Computed values

Compound & Space group & System & Functional & Mean electron effective mass [m_e] \\
\hline
Sn$_{5}$O$_{6}$ & No. 14 & +3.6% axial strain along [001] at fixed cross-section & rev-vdW-DF2 & 0.73 \\